DFT results

Calculations on Ba4Nb2O9 [P-3m1] with DFT-r2SCAN yield a length of lattice vector a of 5.939 Å, a unit-cell edge length c of 8.313 Å, a mass per unit volume of 5.749 g/cm³ and an average nearest-neighbour interatomic distance of 2.170 Å.

With WC, we obtain for hexagonal potassium iodide [P6_3/mmc] (at 1 GPa) a computed band gap Eg of 3.84 eV. When KI (rocksalt, Fm-3m) at ambient pressure is measured, the band gap is 6.3 eV (80 K, direct, Γ15(3/2)-Γ1 interband threshold, optical absorption).

Calculations on tetragonal Sr2ZrSnO6 [I4/m] with rSCAN (remark: doubtful) yield a directionally averaged hole effective mass (harmonic mean) of 2.268 m₀.

With DFT-PBEsol, we obtain for an atomically thin sheet of MoW3Se6Te2 (+2% uniaxial strain in its plane, at right angles to a shortest lattice vector, other dimensions held) a strain energy Es of 4.107 meV/atom and a uniaxial stress (tension positive) of 2.203 N/m.